Computed values

r2SCAN run on Cu2ScSe3 (space group C2/m, no. 12) finished: real dielectric function ε1(633 nm) = 6.5, imaginary part of the dielectric function at 633 nm = 3.6
r2SCAN+rVV10 run on BiCu3O2(SeO3)2Br (space group Pmmn) finished: absolute value of the spin moment μS at the Cu site (SOC included) = 0.67 μ_B, total ms (with SOC) = 2.99 μB per formula unit